BaSc2(P2O7)2 (P-1) by r²SCAN => rms displacement along one axis at 0 K (Ba) 0.044 Å, rms displacement along one axis at 0 K (Sc) 0.041 Å, rms displacement along one axis at 0 K (P) 0.041 Å, rms displacement along one axis at 0 K (O) 0.059 Å
Cs4FeO3 (P-1) by r2SCAN+U+rVV10 => rms displacement along one axis at 0 K (Cs) 0.047 Å, rms displacement along one axis at 0 K (Fe) 0.048 Å, rms displacement along one axis at 0 K (O) 0.077 Å
BaNiC2 (Amm2) by r²SCAN => rms displacement along one axis at 0 K (Ba) 0.037 Å, rms displacement along one axis at 0 K (Ni) 0.041 Å, rms displacement along one axis at 0 K (C) 0.059 Å
Sr2Fe2OSe2F2 (I4/mmm) by r²SCAN => rms displacement along one axis at 0 K (Sr) 0.042 Å, rms displacement along one axis at 0 K (Fe) 0.049 Å, rms displacement along one axis at 0 K (O) 0.063 Å, rms displacement along one axis at 0 K (Se) 0.042 Å, rms displacement along one axis at 0 K (F) 0.062 Å
Ba2Y2O5 (C2/m) by r²SCAN => rms displacement along one axis at 0 K (Ba) 0.036 Å, rms displacement along one axis at 0 K (Y) 0.035 Å, rms displacement along one axis at 0 K (O) 0.061 Å
zircon-type TbAsO4 by r²SCAN => rms displacement along one axis at 0 K (Tb) 0.030 Å, rms displacement along one axis at 0 K (As) 0.033 Å, rms displacement along one axis at 0 K (O) 0.058 Å
MnAu4 (I4/m) by r²SCAN => rms displacement along one axis at 0 K (Mn) 0.047 Å, rms displacement along one axis at 0 K (Au) 0.034 Å
MgNi2O3 (P-3m1) by r2SCAN+U => rms displacement along one axis at 0 K (Mg) 0.047 Å, rms displacement along one axis at 0 K (Ni) 0.037 Å, rms displacement along one axis at 0 K (O) 0.052 Å